NH2 adsorbed on Ru(10-15) precovered with 5.9 C2H5 per nm² (1.35 nm² cell) was studied in rev-vdW-DF2 (remark: the layer has a lower arrangement that the search missed; the search may have missed a lower arrangement of the layer), where its shortest bond from adsorbate N to surface Ru equals 2.05 Å and its N-H bond length within the adsorbate equals 1.02 Å.